Q: What does PBE give for Ca₄SeS₃O₁₂ (Pm)?
A: The ΔH_mix relative to CaSeO₃ (Pnma) and CaSO₃ (Pnma) is 3.971 meV per atom.